Simulation summary

crystal	functional	occupation n_1s per H atom	centroid of the occupied H 1s PDOS (E$_{VBM}$ = 0) [eV]	occupation n_3p per Cl atom	centroid of the occupied Cl 3p PDOS (E$_{VBM}$ = 0) [eV]
laurionite (ClHOPb)	r²SCAN	0.3	-5.67	5.5	-1.52